Computed values

When Li2Mg3Te4 [P-42m, No. 111] is calculated with HSEsol, the computed band gap is 3.15 eV.